Calculated properties

crystal	symmetry	system	functional	result
tetragonal CsNaPdH<sub>2</sub>	I4mm, tetragonal	+0.75% biaxial strain in the (001) plane	DFT (LDA)	energy relative to the unstrained structure 0.312 meV per atom; direction-averaged in-plane stress σ<sub>ip</sub> (positive for tension) 0.328 GPa
NbIrSi2	Pmc21	-	optPBE-vdW	V/N 15.0 Å^3/atom
NiGa	Cmcm	-	DFT-PBEsol	wavenumber of the lowest-lying optical phonon at the Brillouin zone centre (negative if imaginary) 57.38 cm⁻¹
orthorhombic CaMgAl	Imma, orthorhombic	-	optB88-vdW	ΔH<sub>f</sub> -0.26 eV per atom
monoclinic Ag<sub>2</sub>CdGeS<sub>3</sub>Se	Cm, monoclinic	-	SevenNet-0 (machine-learned potential)	ΔH<sub>f</sub> -0.33 eV per atom
Cd3Mg3S2Se4	P3m1	-	DFT-HSE06	calculated VBM–CBM gap 2.29 eV
trigonal In<sub>2</sub>Ga<sub>2</sub>Sb<sub>3</sub>As	P3m1, trigonal	-	HSE03	DOS near E<sub>F</sub> (about ±0.2 eV) 0.044 states/eV per atom
tetragonal CaPt<sub>3</sub>Ga<sub>4</sub>	P4/mmm, tetragonal	-	PET-OMAD-S (machine-learned potential)	V/N 18.2 Å^3/atom